Computed values

* tetragonal N$_3$Sc$_2$Ti in I4/mmm, (001) facet: r2SCAN (remark: on (001), N next to Sc, H to N and Sc) r²SCAN barrier height ΔE‡ for dissociating adsorbed NH$_3$ 0.68 eV, energy barrier for dissociating gaseous NH$_3$ on the surface (r²SCAN) 0.11 eV, transition-state (TS) energy for NH$_3$ splitting at the r2SCAN level 0.113 eV
* CdZn7Se8 in F-43m: r2SCAN ρ 5.32 g/cm^3, decomposition energy ΔE$_d$ (compound minus competing phases) 12 meV/atom, atomization energy per atom 2.80 eV/atom
* orthorhombic HfN$_3$Ta in Pnma: HSE06 calculated minimum direct band gap 0.53 eV, bandgap calculated with spin–orbit coupling (SOC) 0.55 eV
* orthorhombic bismuth chromite: r2SCAN+U+rVV10, without spin-orbit coupling, over all directions CBM effective mass 0.65 m_0
* hexagonal zinc indium sulfide in P$\bar{3}$m1: r2SCAN+rVV10 net magnetization 0.00 μB per atom
* BaAg2S2 in P-3m1, neutral S vacancy: r2SCAN vacancy-induced Δμ$_{tot}$ 0.00 μ_B
* tetragonal Au$_2$CaMg$_4$ in P4$_2$/mnm, (211) facet: r2SCAN electron work function 3.63 eV
* monoclinic C$_2$Nb$_3$ in C2/m: r2SCAN net magnetization 0.00 μB per atom
* Ca2MgSi2O7 in P-421m: a learned potential, on slabs that it relaxed and DFT didn't weighted surface energy ⟨γ⟩ from the Wulff construction (slabs optimised with an ML potential, not with DFT) 1.246 J/m², relative area of the predominant {hkl} family on the equilibrium crystal shape (ECS), from MLIP-optimized slabs without DFT reoptimization 44 %, equilibrium crystal shape (ECS) flatness (slabs relaxed by ML potential, not DFT) 1.42, elongation of the Wulff polyhedron based on surface slabs relaxed by a machine-learned force field instead of DFT 1, ECS sphericity from MLFF-relaxed slabs without DFT relaxation 0.94
* orthorhombic BC$_3$Lu$_3$ in Cmcm: r2SCAN heat of formation -0.64 eV/atom
* cubic GaO$_6$Sc$_3$ in Ia$\bar{3}$: r2SCAN average surface energy γ$_{avg}$ of the Wulff particle 1.035 J/m², fraction of the Wulff shape covered by the predominant {hkl} family 100 %, degree of flatness of the equilibrium particle shape 1, elongation ratio of the Wulff shape 1, sphericity of the equilibrium crystal shape 0.85, E$_f$ of a 5 nm nanoparticle -3.265 eV/atom
* tetragonal B$_2$CoOs$_2$ in P4/mbm: r2SCAN average volume per atom 9.7 Å3/atom
* monoclinic Co$_2$LiO$_{15}$P$_5$ in Pc: r2SCAN+U compression modulus 73 GPa
* trigonal BiIn$_3$Te$_2$ in P$\bar{3}$m1: r2SCAN+rVV10 heat of formation -0.27 eV/atom
* YAB (YAl3(BO3)4) in R32: r2SCAN ε$_{elec}$ from r2SCAN 3.08
* Ti3V2Ge3 in P63/mcm: r2SCAN+rVV10 elongation ratio of the Wulff shape 1, degree of flatness of the equilibrium particle shape 1.09, fraction of the Wulff shape covered by the predominant {hkl} family 32 %, average surface energy γ$_{avg}$ of the Wulff particle 2.36 J/m², E$_f$ of a 5 nm nanoparticle -0.431 eV/atom, sphericity of the equilibrium crystal shape 0.97